{"compound": "an SnS-type monolayer of SnTe", "system": "at +4% biaxial strain, uniform polarization reversal at fixed lattice, at the transition state", "method": "r2SCAN+rVV10", "remark": "not checked against measurements", "shortest Sn–Te bond length for 5-coordinate Sn [angstrom]": 2.88, "maximum Sn-Te distance for Sn with 5 neighbors [angstrom]": 3.68}